| crystal | space group | case | theory | remark | result |
|---|---|---|---|---|---|
| MnCp2 adsorbed on bare Cu(111) | - | associative (non-dissociative) adsorption at 1.14 nm⁻² | r²SCAN+rVV10 | this method missed its lab check | adsorption energy (negative if bound) -0.82 eV |
| SiC | P63mc | (3,2) SF on the (0001) plane, polytype 4H, Zhdanov numbers along the outward normal of the Si face, one fault per 53 Å | HSE06 on r²SCAN geometries | - | calculated decrease in band gap 0.208 eV; valence-band offset relative to the perfect crystal (positive when the edge is higher) 0.004 eV; CBM shift relative to the perfect crystal -0.204 eV; calculated band gap of the unfaulted crystal 3.139 eV |
| gas-phase dissociative electron attachment e⁻ + ZrCl4(thf) → ZrCl3(thf)⁻ + Cl | - | thf: tetrahydrofuran | PBE0-D3(BJ)//ωB97X-D3(BJ) | not checked against measurements; a ground state's spin is unsure | minimum energy thermochemically required for the reaction at 0 K 4.12 eV |
| Ge(111) surface with each topmost Ge atom bonded to one H atom | - | etch step (*Ge)2GeF2 + HF(g) + NH3(g) → (*Ge)GeF3 + *GeH + NH3(g) (HF breaking the Ge-Ge back bond, with NH3 as the proton's relay; once the site has reacted with 1 HF), 1.25 nm² slab model | r²SCAN+rVV10 | - | final-state length of the newly formed Ge–F bond 1.74 Å; final-state length of the newly formed Ge–H bond 1.53 Å |
| defect complex of Ge_In and H near the interface of amorphous HfO2 on amorphous In3GaZn2O8 | - | in the amorphous In3GaZn2O8, 3.3 Å away from interface 1 | DFT-r2SCAN | one site in one model; its depth differs with its charge; this method missed its lab check | O–H interatomic distance, q = +2 0.978 Å; ωe of the O-H stretch, charge state +2 3515 cm^-1; anharmonic O-H stretch vibration wavenumber, q = +2 3287 cm^-1; harmonic O-D stretch wavenumber at charge state +2 2559 cm^-1; anharmonic O-D stretch wavenumber at charge state +2 2439 cm^-1 |
| first intermediate in the aqueous cleavage of the Si-O bond of Si(CH2NH2)(OH)2-OSiH3 (a cluster model of a low-k film or a silane's monolayer) by water (helped by H3PO4) | - | 3 further explicit waters, etchant at 1 mol/L, associative path; at this point: adduct | B3LYP-D4/C-PCM | - | Si–O(leaving group) distance 1.700 Å |
| fourth transition state in the aqueous cleavage of the Si-O bond of Si(OSiH3)2F-OSiH3 (a cluster model of SiO2) by water (helped by NH4⁺) | - | 3 further explicit waters, etchant at 1 mol/L, associative path; at this point: Si-O breaks | ωB97M-V/SMD//B3LYP-D4 | - | Wiberg bond order (WBO) of the silicon–oxygen bond to the leaving group 0.21; IAO-derived charge of the silicon center 1.94 e; charge of the departing O atom in the intrinsic atomic orbital basis -0.87 e |
| bare W(110) | - | MoCl5 adsorbed on a full inhibitor layer of trimethoxy(phenyl)silane (bound by SiPh(OMe)3 → SiC9H13O3* + ½ H2; 1.3 per nm²), less one molecule per cell,, 1.48 nm² cell | transition-state theory on r²SCAN+rVV10 | not checked against measurements; with estimated vibrations | Arrhenius parameter Ea of molecular desorption at 400 °C 6.82 eV; log10(A_des / s⁻¹) for molecular desorption at 400 °C 18.7; log10 of the first-order rate constant for molecular desorption in s⁻¹ at 250 °C -47.0; log10 of the first-order rate constant for molecular desorption in s⁻¹ at 400 °C -32.4; log10 of the first-order rate constant for molecular desorption in s⁻¹ at 550 °C -23.1 |
| a free-standing (001) film of 6 cation layers cut from polar orthorhombic (Pca21) HfO2 | - | polar axis c, 1×2 cell, with 2 × (OH⁻ added on the positive face and H⁺ added on the negative face), doped with 1 La for Hf and 1 F for O per 52 Å² cell, dopants in the outermost cation layer at the polarization's positive face | one-shot HSE06 on r²SCAN+rVV10 orbitals and geometries | not checked against measurements; sensitive to the arrangement of H; the k-mesh can miss a band edge | IE (positive polar face) 7.59 eV; ionisation potential at the negatively polarised face 6.47 eV; electron affinity (EA) on the face with positive polarisation charge 2.45 eV; electron affinity of the negative polar surface 1.32 eV; calculated VBM–CBM gap (counting any surface states) 5.1 eV |
| clean Si(111)-2×2 with adatoms | - | reaction SiH3Cl(g) → SiH2Cl* + H* (dissociative adsorption; SiH2Cl goes to the Si rest atom and H to the Si adatom) at an adatom and the nearest rest atom (bare Si and bare Si), lateral cell size 1.54 nm² | r²SCAN+rVV10 | this method missed its lab check on barriers | Ea (from the adsorbed state) 0.52 eV; E(TS) − E(separated reactants) 0.16 eV; activation energy of the backward reaction 2.16 eV; overall reaction barrier, taken as the largest uphill energy difference from any earlier to any later state 0.52 eV |
| entrance-channel complex of the gas-phase SiH3N(CH3)2 + Cl → SiH2N(CH3)2 + HCl abstraction | - | multiplicity = 2 | PBE0-D3(BJ)//ωB97X-D3(BJ) | not checked against measurements | H − H(separated reactants) at 298 K -96.4 kJ/mol |
| gas-phase reaction SnMe2Cl2 → SnMeCl2 + Me | - | - | CCSD(T)//PBE0-D3(BJ) | - | bond dissociation enthalpy (BDE) at 298 K 288.5 kJ/mol |
| pseudomorphic V on monolayer h-BN | - | - | rev-vdW-DF2 | the same calculation in r2SCAN+rVV10 missed its lab check on wetting; the program warned about an electronic state | Eb per atom at 1 ML vs. free atoms (positive = bound) 4.23 eV |
| amorphous SiO2 surface at a coverage of 4.1 OH per nm² | - | C atom (in a molecule with no bond to the surface; bonded to 2 C and Si) of intact adsorbed SiPh(OMe)3, surface coverage 0.69 nm⁻² | HSE06 ΔSCF on r²SCAN+rVV10 geometries | not checked against measurements; one small patch, and a learned potential made the glass; the surface is metastable, as it has a lower form | core-level C 1s binding-energy shift (relative to C bonded to 2 C and Si in gaseous SiPh(OMe)3) -0.20 eV |
| polar o-HfO2 with 6.25% of the cations replaced by Si | - | -2% biaxial strain relative to the polar phase's (001) plane, lowest-energy orientation for this phase, one Hf30Si2O64 SQS cell | HSE06 on r²SCAN+rVV10 geometries | not checked against measurements | relative energy with respect to the ferroelectric Pca2_1 film 0.0 meV per formula unit |
| Ta2N | P-31m | vacancy-mediated migration of Mn, Ta-site substitutional–vacancy pair, vacancy also on the Ta site | DFT-r2SCAN | this method missed its lab check | activation energy for diffusion with a frozen-in vacancy concentration 3.31 eV |